Ti3Ca2O8 in C2/m was studied in HSEsol, where its calculated bandgap equals 4.47 eV. GeSiTe3 in P-31m was studied in rev-vdW-DF2, where its calculated bandgap equals 0.00 eV.